DFT results

Task: estimate the DFT (LDA) result for LuRe2BC (Cmcm).
Answer: volume 13 Å³/atom

Task: estimate the DFT (PBEsol) result for phenacite (beryllium silicate).
Answer: formation energy -2.8 eV/atom
In the lab, it shows a formation enthalpy of -2149.3 kJ/mol (298.15 K).